[DD-PBE0 on HSE06 geometries] cubic C (space group Fd-3m, No. 227), Ru_C, charge -1, spin 1/2, about C3v symmetry, nucleus: C with 3 C at 1.49 to 1.51 Å and 1 Ru at 1.83 Å, 1.83 Å from the atom with the most spin, mean of 3 alike: isotropic ¹³C hyperfine coupling constant = -2.08 MHz, anisotropic ¹³C HFC A_aniso (A∥ = A_iso + 2A_aniso) = 2.15 MHz, local spin population from Voronoi analysis = 0.028 electrons
[PBEsol on HSE06 geometries] 4H-SiC, C_i-Mg_Si, 4H polytype, charge +1, spin 1/2, on the quasi-cubic site of Si, about Cs symmetry, nucleus: C with 4 Si at 1.88 to 1.89 Å, 4.14 Å from the atom with the most spin: isotropic ¹³C hyperfine coupling constant = 19.5 MHz, anisotropic ¹³C HFC A_aniso (A∥ = A_iso + 2A_aniso) = 3.62 MHz, local spin population from Voronoi analysis = 0.035 electrons